Simulation summary

| formula | system | theory | remark | result |
|---|---|---|---|---|
| Si dangling-bond center with three Si-O back bonds near the interface of nitrided SiO2 on (110)-oriented Si | 6.1 Å into the amorphous SiO2 from interface 1 | hybrid DFT (HSE06) | one site in one model; one charge is only metastable; a lower electronic state wasn't relaxed; a little of the charge lies in the stack's own bands; has a partly filled orbital; this method missed its lab check | thermodynamic transition level ε(0/-1) relative to the Si valence band maximum 2.06 eV |
| an O vacancy near the interface of HfO2/SiO2 on Si(001) | 2.6 Å into the amorphous SiO2 from interface 4, the lower (001) face of Si against SiO2, at a site bonded to 2 Si | TASK | one site in one model; one charge is only metastable; includes a wider rearrangement of the stack; not converged with the cell's size; the same calculation in HSE06 missed its lab check | thermodynamic transition level ε(+2/0) relative to the Si valence band maximum -0.70 eV; thermodynamic transition level ε(+1/0) relative to the Si valence band maximum -0.58 eV |
| H_i close to the Si(001)–Si3N4 boundary | 1.6 Å into the Si from interface 2, bonded to 2 Si at charge +1, bonded to 1 Si at charge -1 | TASK | one site in one model; the same calculation in HSE06 missed its lab check | thermodynamic transition level ε(+1/-1) relative to the Si valence band maximum 0.93 eV |
| interface between Si4O5N2 and Si(001) | Si dangling bond (backed by three Si, a centre of the Pb family) with added S near the interface, 0.9 Å into the Si from interface 1 | DFT (r2SCAN) | one site in one model; one charge is only metastable; a lower structure may be missing; the passivant also bonds to other atoms; a nearby site is lower; a lower state of another sort isn't counted; includes a wider rearrangement of the stack; the same calculation in HSE06 missed its lab check | thermodynamic transition level ε(+1/0) relative to the Si valence band maximum 1.26 eV |